Simulation summary

TaSiC₂ (space group P6₃mc) was studied in optB88-vdW, where its electronic DOS in a window of about ±0.2 eV centered on the Fermi energy equals 0.352 states/eV per atom.